DFT results

formula & space group & theory & remark & result \\
\hline
VRuFePt intermetallic & Pmmm, #47 & DFT (r2SCAN) & doubtful & formation energy per atom -0.3 eV atom⁻¹ \\
cesium thallium fluoride Cs3TlF4 & R3m, #160 & DFT (r2SCAN) & - & harmonic average of the effective mass of holes over crystal directions 1.297 m_0 \\
GaB4N2P3 & R3m, #160 & hybrid DFT (HSE06) & - & electronic DOS in a window of about ±0.2 eV centered on the Fermi energy 0.091 states/eV per atom \\
Na3Ba3Sb2Bi & P-62m, #189 & DFT-LDA & - & volume 33 Å³ per atom \\